NiTe2V2O10 (P-1) | DFT (PBEsol) | unit-cell parameter a 4.721 Å | b 6.288 Å | lattice parameter c 6.418 Å
SrAuP (P-6m2) | hybrid DFT (HSE06) (remark: doubtful: it includes the strain energy of another functional's geometry) | enthalpy of formation -0.97 eV atom⁻¹
intermetallic YPdNiIn(110) (#216), thickness t = 7.0 Å | N12 (remark: doubtful: it includes the strain energy of another functional's geometry) | surface energy per unit area 1.22 J/m2
intermetallic RhPt$_4$Al$_5$ (#83), neutral aluminum-site vacancy (14-fold site), 30-atom supercell, referenced to the pure elements | r2SCAN+SOC (remark: doubtful: it includes the strain energy of another functional's geometry) | formation enthalpy 1.66 eV
Ba2MgAgAl4 (C2/m) | AM05 | density of states within about 0.4 eV of the Fermi energy 0.688 states/eV per atom
intermetallic Rh$_3$Ni(110) (#47), thickness t = 4.3 Å | HSEsol (remark: doubtful) | WF 5.03 eV
NiSO$_4$ (#63), neutral nickel on the sulfur site, supercell size: 36 atoms | PBEsol+DMFT (remark: not the ground state) | maximum long-time d-shell magnetic moment in the paramagnetic phase 1.837 Bohr magnetons | largest instantaneous d-electron local moment 1.889 Bohr magnetons
CoSb$_2$O$_3$Br$_2$, oxygen-site fluorine (site 2 of 2) in a sheet, 1/12 substitution | hybrid DFT (HSE06) (remark: not the ground state) | theoretical largest E$_g$ near the Fermi energy 2.571 eV | theoretical ε(lowest unoccupied) − ε(highest occupied) 0.691 eV | net magnetic moment of the simulation cell (spin only) 11 Bohr magnetons | largest on-site spin moment 2.625 Bohr magnetons
GeBiSbTe₄, ultrathin sheet | DFT (PBEsol) | E$_{vac}$ − E$_{CBM}$ 4.17 eV
sodium zirconium selenide Na$_2$ZrSe$_3$ (#12), sodium-site magnesium (site 1 of 3), 1/12 substitution | RS-DDH (remark: doubtful) | net magnetic moment of the simulation cell (spin only) 1 Bohr magnetons
ZrRuCoGa (F-43m), (110) surface, 10.8 Å film | DFT (PBEsol) | WF 4.25 eV
intermetallic Ti$_3$Ag(100) (#129), thickness t = 4.3 Å | HSE03 | theoretical band-gap energy 0.00 eV